Calculated properties

Within r2SCAN0, ordered Hg0.5Cd0.5S (space group #8) is found to have a calculated smallest direct gap of 2.066 eV.

Within DFT (LDA), CdFeCs2C6N6 (space group #225) (at p = 2 GPa) is found to have a calculated smallest direct gap of 4.212 eV.

fergusonite lutetium niobate (space group #15) was studied in hybrid DFT (HSE06), where its calculated smallest direct gap equals 5.326 eV.

Within hybrid DFT (HSE06), LaLuNb2O8 (lanthanum lutetium niobium oxide) (space group #82) (lattice fixed to that of LaScNb2O8) is found to have a calculated smallest direct gap of 5.698 eV.

Within hybrid DFT (HSE06), orthorhombic barium titanate (sheared by +2.25% between the [001] and [010] axes) is found to have a calculated smallest direct gap of 4.131 eV. In experiments on unstrained BaTiO3 (P4mm), the smallest direct gap is 3.05 eV (298 K, optical absorption).

Pb2SnS3 (lead tin sulfide) (space group #71) (+1.5% equibiaxial strain in (010)) was studied in HSE12s, where its calculated smallest direct gap equals 0.373 eV, its energy relative to the unstrained cell equals 5.247 meV/atom and its mean in-plane stress, positive in tension equals 2.081 GPa.

Within B1WC, MgZn2S3 (magnesium zinc sulfide) (space group #119) (at p = 1 GPa) is found to have a calculated smallest direct gap of 3.542 eV.

Rb2KBr3 (space group P-3m1) was studied in hybrid DFT (HSE06), where its calculated smallest direct gap equals 5.426 eV.

Within HISS, kesterite ZnAg2GeS4 (space group #82) is found to have a calculated smallest direct gap of 2.829 eV. When ZnAg2GeS4 (tetragonal, I-42m) is measured, the band gap is 2.5 eV.

SrMgO2 (strontium magnesium oxide) (space group #129) (lattice fixed to that of BaMgO2) was studied in DD-RSH-CAM, where its calculated smallest direct gap equals 5.815 eV.

BiRhCl6 (bismuth rhodium chloride) (space group #5) was studied in RS-DDH+SOC, where its calculated smallest direct gap equals 3.453 eV.

BiGa2Rh4Nb4Sb (space group #82) was studied in DFT (PBEsol), where its calculated smallest direct gap equals 0.362 eV.

Within M11-L, B3NP2 (space group Imm2) (-3% uniaxial strain along [010]) is found to have a calculated smallest direct gap of 1.615 eV.

strontium oxide (space group #194) (B4-type starting model) was studied in QSGW, where its calculated smallest direct gap equals 5.595 eV. As measured, SrO (NaCl type, Fm-3m) has a smallest direct gap of 5.79 eV (single crystal, 2 K, direct gap at X point).

Rb2AuF5 (space group P4/mmm) was studied in hybrid DFT (HSE06), where its calculated smallest direct gap equals 2.408 eV, its elastic constant C11 equals 30.53 GPa, its elastic constant C12 equals 5.35 GPa, its elastic constant C13 equals 6.05 GPa, its elastic constant C33 equals 50.82 GPa and its elastic constant C44 equals -40.12 GPa.

AlBN2 (space group #115) was studied in TM, where its calculated smallest direct gap equals 3.048 eV.